A S atom occupying a N lattice site next to a C atom occupying a N lattice site (S_N–C_N) in AlN (charge +1, spin 1/2, about Cs symmetry, nucleus: Al with 3 N at 1.87 to 1.89 Å and 1 C at 2.03 Å, 2.03 Å from the atom with the most spin) was studied in r²SCAN on HSE06 geometries, where its e²qQ/h of ²⁷Al equals 8.70 MHz and its Voronoi atomic spin population ρ equals 0.067 electrons.
Within hybrid DFT (HSE06), a Sc atom occupying an Al lattice site (Sc_Al) in alpha-Al2O3 (charge -1, spin 1/2, about C1 symmetry, nucleus: Al with 6 O at 1.84 to 2.00 Å, 2.85 Å from the atom with the most spin) is found to have an e²qQ/h of ²⁷Al of 2.43 MHz, a η_Q of 0.59, a Voronoi atomic spin population ρ of 0.002 electrons, a net s-electron spin within the atom's projector augmented-wave sphere of 0.001 electrons and a d-orbital spin population in the atom's PAW sphere of 0.001 electrons.